According to r²SCAN, AuRhSe4 (P2/m) has an elastic tensor component C11 of 78.8 GPa, an elastic tensor component C12 of 39.3 GPa, an elastic tensor component C13 of 13.3 GPa, an elastic tensor component C22 of 157 GPa, an elastic tensor component C23 of 33.7 GPa and an elastic tensor component C33 of 88.4 GPa.
According to r2SCAN+rVV10, Ba₂AlSiP (P2₁/m, #11) has an elastic tensor component C11 of 44.8 GPa, an elastic tensor component C12 of 15.3 GPa, an elastic tensor component C13 of 24.2 GPa, an elastic tensor component C22 of 90.3 GPa, an elastic tensor component C23 of 18.5 GPa and an elastic tensor component C33 of 54.7 GPa.
At the r²SCAN level, Fe5Al8 (I-43m) shows an elastic tensor component C11 of 234 GPa, an elastic tensor component C12 of 82.2 GPa and an elastic tensor component C44 of 44.5 GPa.
At the r²SCAN level, NbON (Fdd2) shows an elastic tensor component C44 of 81.3 GPa, an elastic tensor component C55 of 180 GPa and an elastic tensor component C66 of 137 GPa.